Calculated properties

Q: What does DD-RSH-CAM with spin-orbit coupling give for Mg5CdS6 (C2/m)?
A: The calculated energy gap is 3.68 eV.

Task: estimate the r2SCAN+rVV10 result for O$_{7}$Sc$_{2}$Sn$_{2}$ (#59).
Answer: ρ 5.82 g/cm^3, energy relative to the most stable decomposition products 134 meV/atom and cohesive energy per atom 5.92 eV atom⁻¹

Q: What does DFT (r2SCAN) give for CoZnZr (#74)?
A: The total magnetic moment per atom is 0.29 μ_B/atom.

Q: What does DFT (r2SCAN) give for B2 TiZn (#221)?
A: The bulk elastic modulus is 126 GPa.

Task: estimate the hybrid DFT (HSE06) result for ZnGeO3 (Pnma).
Answer: total magnetic moment per atom 0.00 μ_B/atom

Task: estimate the r2SCAN+rVV10 result for Mg$_{3}$MnTe$_{4}$ (#31).
Answer: total magnetic moment per atom 0.00 μ_B/atom

Q: What does G0W0@r2SCAN (with r2SCAN's spin-orbit coupling added) give for Al2GeTe (I-42d)?
A: The calculated smallest direct gap from G0W0 with spin-orbit coupling is 1.69 eV and the calculated G0W0+SOC direct–fundamental gap difference is 0.00 eV.

Q: What does DFT (r2SCAN) give for Zr3InN (Cmcm)?
A: The minimum anti-site pair energy is 3.26 eV.

Q: What does DFT (r2SCAN) give for Pd5Hg3 (Cmmm)?
A: The elongation of the crystal's equilibrium form is 1.03, the flatness of the equilibrium crystal habit is 1.03, the area-weighted mean surface energy from the Wulff construction is 1.096 J m-2, the ΔE$_{f}$ (5 nm particle) is -0.065 eV atom⁻¹ and the sphericity (Wulff construction) is 0.93.

Q: What does hybrid DFT (HSE06) give for BaTa4O6 (P4/mmm)?
A: The calculated energy gap is 0.00 eV.

Q: What does DFT (r2SCAN) give for skutterudite Ir$_{2}$Se$_{3}$Sn$_{3}$ (#148)?
A: The r2SCAN high-frequency relative permittivity is 14.25.

Task: estimate the r2SCAN+U result for Mg$_{5}$O$_{6}$V (#12).
Answer: heat of formation -2.88 eV atom⁻¹

As measured, AlSb (F-43m) has a band gap of 1.6 eV (zincblende, 0 K).
Task: estimate the HSEsol result for zincblende aluminum antimonide.
Answer: calculated energy gap 1.68 eV

Task: estimate the DFT (r2SCAN) result for GeInSe$_{3}$ (#162).
Answer: r2SCAN high-frequency relative permittivity 8.20

Q: What does r2SCANh give for AgCdGaTe3 (Cm)?
A: The calculated minimum vertical gap between the valence and conduction bands is 0.79 eV, the calculated energy gap including spin-orbit interaction is 0.66 eV, the ρ is 5.80 g/cm^3 and the energy relative to the most stable decomposition products is 23 meV/atom.

Q: What does DFT-PBEsol give for Pd$_{9}$Sb$_{2}$Zn (1 1 2) (#123)?
A: The γ$_{surf}$ is 1.48 J m-2.